{"compound": "Pt", "space_group": "Fm-3m, #225", "system": "stretched along [111], otherwise unconstrained", "method": "DFT-r2SCAN", "remark": "a lower, probably false magnetic state was set aside; past the first instability in r2SCAN", "shortest Pt–Pt bond length at peak stress among bonds present in the unstrained crystal [Å]": 2.66, "maximum Pt-Pt distance at maximum stress among pairs that are neighbors at zero strain [Å]": 3.23}